Task: estimate the r2SCAN-D4//ωB97X-D3(BJ) result for electron-impact polar dissociation of Al(CF$_{3}$) gas to CF$_{3}$⁻ + Al⁺ (remark: not checked against measurements).
Answer: E$_{th}$ (thermochemical, 0 K) 7.43 eV